When a surface O atom (bonded to 2 Al, and to Hf of the adsorbate; level with the adsorbate-free surface's top heavy atom; O-Al 1.83 to 1.91 Å, O-adsorbate Hf 1.92 Å) beside the adsorbed product of the step O-H* + O-HfCl3* → (O)2HfCl2* + HCl (earlier: HfCl4 binds at O-H and loses Cl as HCl) on hydroxylated α-Al2O3(0001), with 15.3 bridging OH per nm² (coverage 0.73 per nm²) is calculated with r2SCAN ΔSCF on r2SCAN+rVV10 geometries (remark: its lab check passed, but had no case like this; the product may have lower forms), the O 1s binding energy (referenced to the vacuum level of the adsorbate-free surface, calibrated to one measured line) is 534.25 eV, the oxygen 1s core-electron binding energy shift (ΔCEBE) from the same level in the substrate is 0.01 eV, the initial-state contribution to the O 1s core-level shift relative to the substrate peak is 0.12 eV and the ΔBE_final(O 1s) vs. substrate peak is -0.11 eV.

We ran PBEsol ΔSCF on r2SCAN+rVV10 geometries on a surface O atom (bonded to 2 Zn, and to W of the adsorbate; 0.3 Å above the adsorbate-free surface's top heavy atom) beside the adsorbed product of the step WF6 → WF5* + F* on ZnO(10-10) (wurtzite, clean surface) (adsorbed at a surface density of 0.75 × 10¹⁴ per cm²) (remark: its lab check passed, but had no case like this; the product may have lower forms; less sure, as electrons probably drifted into a level that the hole pulls down) and found that its O 1s binding energy (referenced to the vacuum level of the adsorbate-free surface, calibrated to one measured line) is 537.06 eV and its oxygen 1s core-electron binding energy shift (ΔCEBE) from the same level in the substrate is 1.45 eV.

When a surface O atom (bonded to Si, and to V of the adsorbate; 0.3 Å below the adsorbate-free surface's top heavy atom) beside the adsorbed product of the step O-VO(OiPr)2* → O-VHO(OiPr)* + Me2C=O (earlier: VO(OiPr)3 binds at O-H and loses OiPr as iPrOH) on α-cristobalite SiO2(101) with 4.9 single silanols per nm² (coverage 0.61 per nm²) is calculated with HSE06 ΔSCF on r2SCAN+rVV10 geometries (remark: its lab check passed, but had no case like this; the product may have lower forms), the O 1s binding energy (referenced to the vacuum level of the adsorbate-free surface, calibrated to one measured line) is 537.30 eV and the oxygen 1s core-electron binding energy shift (ΔCEBE) from the same level in the substrate is -0.65 eV.

When an O atom (in O2Ru; bonded to Ru) of reacted RuO4 (split into ClO2Ru (with Cl from the slab, on Si) and 2 × O (on Si)) on Cl-terminated Si(111) (one Cl per top-layer Si atom) (adsorbed at a surface density of 0.87 × 10¹⁴ per cm²) is calculated with r2SCAN ΔSCF on r2SCAN+rVV10 geometries (remark: its lab check passed, but had no case like this; other products may be lower; less sure, as electrons probably drifted into a level that the hole pulls down), the O 1s binding energy (referenced to the vacuum level of the adsorbate-free surface, calibrated to one measured line) is 536.88 eV.

When a surface O atom (bonded to 2 In, and to O of the adsorbate; 0.2 Å above the adsorbate-free surface's top heavy atom) beside adsorbed atomic O on clean bixbyite In2O3(111) surface (adsorbed at a surface density of 0.56 × 10¹⁴ per cm²) is calculated with HSE06 ΔSCF on r2SCAN+rVV10 geometries (remark: a bond of the surface opens), the O 1s binding energy (referenced to the vacuum level of the adsorbate-free surface, calibrated to one measured line) is 536.05 eV and the oxygen 1s core-electron binding energy shift (ΔCEBE) from the same level in the substrate is 1.15 eV.

We ran r2SCAN ΔSCF on r2SCAN+rVV10 geometries on a surface O atom (bonded to Hf, and to Zr of the adsorbate; level with the adsorbate-free surface's top heavy atom) beside the adsorbed product of the step O-H* + ZrCp(NMe2)3 → O-Zr(C5H5)(NMe2)2* + HNMe2 on amorphous HfO2 with 6.7 OH groups/nm² (adsorbed at a surface density of 0.84 × 10¹⁴ per cm²) (remark: its lab check passed, but had no case like this; one small patch, and a learned potential made the glass; the product may have lower forms) and found that its O 1s binding energy (referenced to the vacuum level of the adsorbate-free surface, calibrated to one measured line) is 534.33 eV, its oxygen 1s core-electron binding energy shift (ΔCEBE) from the same level in the substrate is -0.02 eV, its initial-state contribution to the O 1s core-level shift relative to the substrate peak is -0.06 eV and its ΔBE_final(O 1s) vs. substrate peak is 0.04 eV.

We ran PBEsol ΔSCF on r2SCAN+rVV10 geometries on a surface O atom (bonded to Ga and In, and to Zr of the adsorbate; 0.5 Å below the adsorbate-free surface's top heavy atom) beside the adsorbed product of the step O-H* + O-Zr(C5H5)(NMe2)2* → (O)2Zr(C5H5)(NMe2)* + HNMe2 (earlier: ZrCp(NMe2)3 binds at O-H and loses NMe2 as HNMe2) on amorphous InGaZnO4 with 6.9 OH groups/nm² (adsorbed at a surface density of 0.86 × 10¹⁴ per cm²) (remark: its lab check passed, but had no case like this; one small patch, and a learned potential made the glass; the surface is metastable, as it has a lower form; the product may have lower forms) and found that its O 1s binding energy (referenced to the vacuum level of the adsorbate-free surface, calibrated to one measured line) is 535.27 eV and its oxygen 1s core-electron binding energy shift (ΔCEBE) from the same level in the substrate is 0.62 eV.

We ran HSE06 ΔSCF on r2SCAN+rVV10 geometries on a surface O atom (bonded to 3 La, and to Hf of the adsorbate; 1.0 Å below the adsorbate-free surface's top heavy atom) beside the adsorbed product of the step O-Hf(C5H5)(NMe2)2* + H2O → O-Hf(C5H5)(NMe2)(OH)* + HNMe2 (earlier: HfCp(NMe2)3 binds at O-H and loses NMe2 as HNMe2) on hydroxylated hexagonal La2O3(0001) (10.0 OH/nm²) (adsorbed at a surface density of 0.83 × 10¹⁴ per cm²) (remark: its lab check passed, but had no case like this; one of several forms of this termination; the surface is metastable, as it has a lower form; the product may have lower forms; a little less sure, as it converged slowly) and found that its O 1s binding energy (referenced to the vacuum level of the adsorbate-free surface, calibrated to one measured line) is 532.58 eV.

When an O atom (bonded to C and Si, and to Mo of the surface; one of 3 alike) of intact adsorbed Si(nPr)(OMe)3 on bare Mo(110) slab (adsorbed at a surface density of 0.65 × 10¹⁴ per cm²) is calculated with PBEsol ΔSCF on r2SCAN+rVV10 geometries (remark: its lab check passed, but had no case like this; at best metastable, as a reacted form is lower), the O 1s BE (vs. E_F, one-point calibration to experiment) is 533.49 eV.

We ran HSE06 ΔSCF on r2SCAN+rVV10 geometries on an O atom (in CHO2; bonded to C, and to Ti of the surface; one of 2 alike) of the adsorbed product of the step OH* + HCOOH → O2CH* + H2O on hydroxylated anatase TiO2(001) surface (4.7 terminal OH/nm²) (adsorbed at a surface density of 0.78 × 10¹⁴ per cm²) (remark: the real surface's full reconstruction is left out; the product may have lower forms) and found that its O 1s binding energy (referenced to the vacuum level of the adsorbate-free surface, calibrated to one measured line) is 538.16 eV and its oxygen 1s core-electron binding energy shift (ΔCEBE) from the same level in the substrate is 2.41 eV.

When a surface O atom (bonded to 2 Zr, and to Zr of the adsorbate; 0.3 Å below the adsorbate-free surface's top heavy atom) beside the adsorbed product of the step O-H* + ZrBr4 → O-ZrBr3* + HBr on hydroxylated monoclinic ZrO2 (-111) facet with 4.5 μ-OH groups per nm² (adsorbed at a surface density of 0.75 × 10¹⁴ per cm²) is calculated with PBEsol ΔSCF on r2SCAN+rVV10 geometries (remark: its lab check passed, but had no case like this; the product may have lower forms), the O 1s binding energy (referenced to the vacuum level of the adsorbate-free surface, calibrated to one measured line) is 534.57 eV and the oxygen 1s core-electron binding energy shift (ΔCEBE) from the same level in the substrate is -0.26 eV.

We ran r2SCAN ΔSCF on r2SCAN+rVV10 geometries on a surface O atom (bonded to 2 Ga, and to Si of the adsorbate; 0.2 Å below the adsorbate-free surface's top heavy atom; one of 2 alike) beside reacted SiH3(NiPr2) (split into C6H16NSi (on Ga and O) and H (on Ga)) on bare (010) face of beta-Ga2O3 (adsorbed at a surface density of 0.73 × 10¹⁴ per cm²) (remark: its lab check passed, but had no case like this; the surface is metastable, as it has a lower form; other products may be lower) and found that its O 1s binding energy (referenced to the vacuum level of the adsorbate-free surface, calibrated to one measured line) is 537.46 eV, its oxygen 1s core-electron binding energy shift (ΔCEBE) from the same level in the substrate is 1.12 eV, its initial-state contribution to the O 1s core-level shift relative to the substrate peak is 0.84 eV and its ΔBE_final(O 1s) vs. substrate peak is 0.28 eV.